Computed values

crystal; space group; system; theory; remark; isotropic ²⁷Al hyperfine coupling a [MHz]; axial ²⁷Al hyperfine coupling b (A∥ = a + 2b) [MHz]
wurtzite AlN; P63mc; Pd on Al's site, charge -1, spin 1, about Cs symmetry, nucleus: Al with 4 N at 1.89 to 1.91 Å, 4.94 Å from the atom with the most spin; r2SCAN on HSE06 geometries; the isotropic part lacks core polarization; 6.11; 0.72